Relaxed structures from a DFT study of Al on B's site next to C on B's site in BN (P63/mmc); at the measured lattice

They can include metastable forms, forms that only their symmetry keeps from distorting, and reference structures, such as a clean host or a free molecule. Many lattices were held, and may come from another functional. Learned potentials proposed many of the starting structures, and made any amorphous part.

A supercell with the defect (1 Al, 46 B, 1 C and 48 N atoms, charge -1), relaxed in r2SCAN:
96
Lattice="7.512 0 6.661 -7.512 0 6.661 0 -8.6741 -6.661" pbc="T T T"
N 0.954 -8.082 -4.968
B -0.299 -7.35 -4.99
B -1.075 -7.851 -1.815
N 0.177 -7.113 -1.784
B -3.599 -7.866 -1.712
B 3.921 -7.85 -1.666
B 1.421 -7.844 -1.744
N -2.34 -7.127 -1.741
N 2.673 -7.124 -1.687
B -2.343 -5.691 -1.691
B 0.168 -5.676 -1.706
B 2.671 -5.678 -1.673
N -1.09 -4.958 -1.681
N 1.418 -4.954 -1.66
B -1.09 -3.514 -1.658
N 0.16 -2.79 -1.651
N -1.537 -7.967 1.403
N 0.972 -8.091 1.546
B -0.285 -7.338 1.541
N 5.973 -8.082 1.647
B -2.763 -7.361 1.643
B 2.213 -7.376 1.62
N -4.055 -8.165 1.743
N 3.477 -8.086 1.654
B -5.299 -7.392 1.72
B 4.722 -7.361 1.66
N -5.28 -5.951 1.728
N -0.271 -5.891 1.668
N 2.215 -5.924 1.655
N 4.721 -5.912 1.681
B -1.534 -5.195 1.703
B 0.973 -5.184 1.675
B 3.459 -5.215 1.701
B 5.965 -5.171 1.702
N -4.029 -3.757 1.74
N -1.533 -3.748 1.691
N 0.967 -3.733 1.697
B -2.781 -3.025 1.718
B -0.289 -3.023 1.683
N -2.773 -1.581 1.679
N -0.283 -1.578 1.666
B -1.536 -0.853 1.671
B 0.942 -0.84 1.708
N -2.8 -5.916 1.753
B -4.037 -5.198 1.754
N 3.44 -3.773 1.777
B 2.212 -3.031 1.75
B 4.662 -3.034 1.821
N 2.206 -1.557 1.784
N -1.053 -0.598 4.824
N -1.09 -4.965 4.936
B -1.108 -3.509 4.933
N 0.161 -2.785 4.923
B 0.167 -1.328 4.854
N 1.433 -0.615 4.885
B -1.091 -7.853 4.978
B 1.411 -7.852 4.964
N -2.34 -7.13 4.984
N 0.159 -7.128 4.971
N 2.66 -7.123 4.953
B -2.343 -5.683 4.965
B 0.157 -5.683 4.957
B 2.661 -5.682 4.976
N -3.593 -4.963 4.979
N 1.41 -4.956 4.976
N 3.916 -4.96 5.001
B -6.089 -3.505 5.023
B -3.576 -3.506 4.989
B 1.403 -3.507 4.969
B 3.915 -3.515 5.011
N -4.846 -2.788 5.049
N -2.342 -2.809 4.974
N 2.666 -2.789 4.99
N 5.169 -2.791 5.016
B -4.832 -1.331 4.999
B 2.671 -1.342 4.972
B 5.172 -1.345 5.007
N -6.104 -0.62 4.977
N -3.609 -0.612 5.015
N 3.923 -0.621 5.013
B -2.303 -1.334 5.38
Al -1.672 -0.967 7.397
N -0.174 -1.658 8.127
B 0.995 -0.886 8.236
N -0.292 -5.909 8.345
B -0.242 -3.038 8.331
B 0.981 -5.217 8.389
N 0.995 -3.787 8.416
N -1.557 -3.72 8.405
B 2.236 -3.034 8.394
N 2.257 -1.589 8.364
B 3.492 -0.86 8.353
C -4.095 -0.893 8.508
N -2.982 -1.587 8.562
B 0.162 -1.343 11.649
N -1.091 -0.623 11.66

A supercell with the defect (1 Al, 46 B, 1 C and 48 N atoms, charge -1), relaxed in HSE06:
96
Lattice="7.512 0 6.661 -7.512 0 6.661 0 -8.6741 -6.661" pbc="T T T"
N 0.959 -8.08 -4.968
B -0.294 -7.348 -4.988
B -1.08 -7.853 -1.813
N 0.172 -7.115 -1.784
B -3.605 -7.868 -1.706
B 3.916 -7.853 -1.671
B 1.416 -7.846 -1.746
N -2.345 -7.129 -1.735
N 2.668 -7.126 -1.692
B -2.348 -5.694 -1.692
B 0.163 -5.678 -1.71
B 2.666 -5.679 -1.678
N -1.096 -4.961 -1.686
N 1.413 -4.956 -1.666
B -1.095 -3.516 -1.663
N 0.155 -2.792 -1.655
N -1.53 -7.965 1.424
N 0.978 -8.089 1.555
B -2.758 -7.36 1.647
B 2.219 -7.375 1.623
B -0.278 -7.335 1.552
N -4.051 -8.168 1.737
N 3.483 -8.083 1.655
N 5.979 -8.079 1.652
B -5.293 -7.391 1.715
B 4.727 -7.358 1.662
N -5.274 -5.95 1.721
N -2.795 -5.914 1.747
N -0.265 -5.888 1.67
N 2.22 -5.922 1.657
N 4.726 -5.91 1.681
B -4.031 -5.196 1.745
B -1.529 -5.193 1.702
B 0.979 -5.181 1.677
B 3.464 -5.214 1.699
B 5.97 -5.168 1.7
N -4.023 -3.755 1.731
N -1.527 -3.746 1.692
N 0.973 -3.731 1.698
B -2.775 -3.023 1.715
B -0.283 -3.021 1.687
B 2.218 -3.028 1.749
N -2.767 -1.58 1.679
N -0.277 -1.576 1.671
B -1.53 -0.851 1.676
B 0.947 -0.837 1.71
N 3.444 -3.772 1.772
B 4.665 -3.033 1.819
N 2.213 -1.553 1.781
N -1.057 -0.599 4.821
N -1.096 -4.967 4.943
B -1.114 -3.511 4.943
N 0.155 -2.787 4.929
B 0.161 -1.329 4.856
N 1.428 -0.617 4.886
B -1.097 -7.856 4.979
B 1.405 -7.854 4.967
N -2.346 -7.133 4.984
N 0.153 -7.13 4.974
N 2.654 -7.125 4.957
B -2.349 -5.685 4.967
B 0.151 -5.685 4.961
B 2.654 -5.685 4.976
N -3.598 -4.965 4.978
N 1.404 -4.959 4.977
N 3.911 -4.962 4.997
B -6.094 -3.507 5.018
B -3.581 -3.507 4.993
B 1.397 -3.509 4.97
B 3.909 -3.518 5.005
N -4.851 -2.79 5.046
N -2.347 -2.81 4.989
N 2.66 -2.792 4.985
N 5.163 -2.794 5.009
B -4.837 -1.332 5.001
B 2.665 -1.344 4.969
B 5.167 -1.347 5.001
N -6.109 -0.621 4.979
N -3.614 -0.613 5.022
N 3.917 -0.624 5.006
B -2.304 -1.331 5.39
Al -1.665 -0.963 7.4
N -0.167 -1.656 8.137
B 1.002 -0.884 8.242
N -0.287 -5.906 8.344
B -0.237 -3.037 8.33
B 0.987 -5.216 8.384
N 1.002 -3.786 8.407
N -1.553 -3.718 8.401
B 2.242 -3.032 8.386
N 2.264 -1.588 8.359
B 3.498 -0.858 8.351
C -4.092 -0.892 8.497
N -2.986 -1.587 8.563
B 0.156 -1.345 11.647
N -1.096 -0.625 11.658

A supercell with the defect (1 Al, 46 B, 1 C and 48 N atoms, charge -1), relaxed in PBEsol:
96
Lattice="7.512 0 6.661 -7.512 0 6.661 0 -8.6741 -6.661" pbc="T T T"
B -0.301 -7.351 -4.969
N 0.951 -8.082 -4.946
B -1.073 -7.847 -1.803
N 0.179 -7.114 -1.776
B -3.595 -7.863 -1.721
B 1.425 -7.843 -1.739
B 3.925 -7.85 -1.667
N -2.339 -7.127 -1.742
N 2.677 -7.124 -1.686
B -2.34 -5.689 -1.694
B 0.171 -5.676 -1.704
B 2.673 -5.678 -1.675
N -1.088 -4.958 -1.681
N 1.42 -4.955 -1.66
B -1.087 -3.514 -1.657
N 0.163 -2.79 -1.649
N -1.542 -7.964 1.36
N 0.97 -8.091 1.519
B -0.288 -7.338 1.514
B -2.773 -7.364 1.629
B 2.21 -7.375 1.612
N -4.057 -8.162 1.743
N 3.473 -8.085 1.659
N 5.97 -8.083 1.663
B -5.299 -7.392 1.737
B 4.719 -7.36 1.669
N -0.274 -5.893 1.665
N 2.212 -5.924 1.656
N 4.719 -5.912 1.689
B -1.539 -5.198 1.712
B 0.97 -5.184 1.679
B 3.457 -5.213 1.708
B 5.963 -5.171 1.708
N -1.538 -3.751 1.707
N 0.964 -3.734 1.709
B -2.785 -3.027 1.741
B -0.293 -3.025 1.698
N -2.777 -1.582 1.697
N -0.288 -1.58 1.686
B -1.539 -0.855 1.685
B 0.941 -0.843 1.728
N -5.283 -5.95 1.751
N -2.803 -5.92 1.765
B -4.04 -5.199 1.778
N -4.034 -3.757 1.768
N 3.44 -3.772 1.785
B 2.21 -3.027 1.76
N 2.204 -1.557 1.796
N 2.665 -7.124 4.945
B 0.161 -5.682 4.949
N -1.086 -4.964 4.927
B -1.103 -3.511 4.922
N 0.164 -2.786 4.919
B 0.172 -1.331 4.863
N -1.054 -0.6 4.857
N 1.434 -0.615 4.89
B -1.087 -7.852 4.978
B 1.414 -7.852 4.96
N -2.336 -7.13 4.983
N 0.164 -7.128 4.968
B -2.34 -5.682 4.957
B 2.665 -5.682 4.969
N -3.59 -4.963 4.97
N 1.415 -4.957 4.967
N 3.92 -4.96 4.995
B -6.088 -3.506 5.021
B -3.577 -3.508 4.972
B 1.408 -3.508 4.962
B 3.919 -3.515 5.005
N -4.843 -2.789 5.037
N -2.341 -2.807 4.957
N 2.669 -2.789 4.985
N 5.172 -2.791 5.014
B -4.832 -1.333 4.984
B 2.674 -1.342 4.968
B 5.175 -1.344 5.009
N -6.1 -0.62 4.973
N -3.605 -0.615 4.997
N 3.926 -0.621 5.01
B -2.312 -1.34 5.328
Al -1.674 -0.968 7.355
N -0.172 -1.661 8.081
B 0.994 -0.885 8.212
B -0.246 -3.04 8.317
N -0.295 -5.909 8.361
B 0.977 -5.217 8.412
N 0.991 -3.786 8.433
N -1.558 -3.72 8.393
B 2.231 -3.033 8.414
N 2.252 -1.589 8.373
B 3.488 -0.86 8.366
B -2.848 -3.029 8.468
N -2.978 -1.584 8.532
C -4.098 -0.889 8.513
B 0.165 -1.344 11.652
N -1.087 -0.622 11.663

A supercell with the defect (1 Al, 46 B, 1 C and 48 N atoms, charge -1), relaxed in RPBE:
96
Lattice="7.512 0 6.661 -7.512 0 6.661 0 -8.6741 -6.661" pbc="T T T"
N 1.009 -8.046 -4.98
B -0.244 -7.314 -5.003
B -1.13 -7.883 -1.84
B 1.367 -7.878 -1.755
N -2.395 -7.162 -1.757
N 0.123 -7.148 -1.807
B -3.652 -7.901 -1.715
B 3.867 -7.885 -1.656
N 2.619 -7.159 -1.683
B -2.397 -5.726 -1.689
B 0.114 -5.711 -1.709
B 2.617 -5.712 -1.665
N -1.145 -4.994 -1.674
N 1.363 -4.989 -1.65
B -1.144 -3.549 -1.642
N 0.106 -2.825 -1.638
N -1.489 -7.935 1.326
N 1.023 -8.058 1.511
B -0.236 -7.308 1.498
N 6.027 -8.046 1.634
B -2.712 -7.33 1.621
B 2.264 -7.342 1.605
N 2.268 -5.889 1.646
N -3.998 -8.126 1.745
N 3.529 -8.05 1.652
B -5.242 -7.355 1.718
B 4.774 -7.324 1.653
N -5.226 -5.914 1.732
N -0.219 -5.862 1.661
N 4.775 -5.876 1.674
B -1.481 -5.163 1.708
B 1.025 -5.151 1.671
B 3.513 -5.177 1.697
B 6.019 -5.134 1.7
N -1.48 -3.715 1.7
N 1.021 -3.7 1.696
B -2.728 -2.991 1.734
B -0.235 -2.99 1.682
N -2.721 -1.546 1.69
N -0.229 -1.544 1.656
B -1.482 -0.818 1.667
B 0.999 -0.806 1.701
N -2.745 -5.885 1.765
B -3.982 -5.164 1.77
N -3.976 -3.722 1.762
N 3.497 -3.735 1.783
B 2.268 -2.993 1.754
N 2.262 -1.522 1.79
B 0.115 -1.365 4.836
N -1.111 -0.635 4.795
N -1.143 -5 4.937
B -1.161 -3.545 4.934
N 0.107 -2.82 4.918
N 1.379 -0.65 4.874
B -1.144 -7.888 4.978
B 1.358 -7.887 4.961
N -2.394 -7.165 4.987
N 0.106 -7.164 4.966
N 2.608 -7.159 4.951
B -2.397 -5.717 4.968
B 0.104 -5.718 4.957
B 2.607 -5.718 4.984
N -3.646 -4.997 4.989
N 1.357 -4.992 4.985
N 3.863 -4.996 5.018
B 3.861 -3.55 5.035
B -6.144 -3.54 5.038
B -3.631 -3.541 5.003
B 1.35 -3.543 4.978
N -2.396 -2.841 4.982
N 2.611 -2.824 5.012
N 5.115 -2.826 5.041
B -4.885 -1.368 5.01
B 2.617 -1.377 4.985
B 5.118 -1.38 5.027
N -6.156 -0.655 4.977
N 3.868 -0.656 5.037
N -3.658 -0.649 5.026
N -4.899 -2.823 5.068
B -2.352 -1.368 5.367
Al -1.645 -0.957 7.35
N -0.125 -1.625 8.077
B 1.045 -0.852 8.207
N -0.238 -5.872 8.336
B -0.191 -3.002 8.326
B 1.034 -5.181 8.396
N -1.502 -3.683 8.414
N 1.048 -3.749 8.436
B 2.288 -2.998 8.412
N 2.306 -1.553 8.372
B 3.542 -0.825 8.36
B -2.791 -2.992 8.496
C -4.037 -0.854 8.531
N -2.915 -1.543 8.602
B 0.109 -1.379 11.655
N -1.144 -0.658 11.662
